Calculated properties

Task: estimate the r2SCAN+rVV10 result for a (010)-oriented surface of AgMg$_{2}$InSe$_{4}$ (Pmn2$_{1}$).
Answer: surface energy per unit area 0.52 J/m^2

Q: What does r2SCAN+rVV10 give for a (10$\bar{2}$)-oriented surface of Bi$_{3}$SbS$_{6}$ (P2$_{1}$/m)?
A: The surface energy per unit area is 0.30 J/m^2.